Computed values

LaFe2AsN (space group No. 63), (112)-oriented surface / r²SCAN / work function φ 3.4 eV
Zn2Si2AsP3 (space group No. 5), (11-1)-oriented surface / r²SCAN / surface formation energy 0.9 J/m^2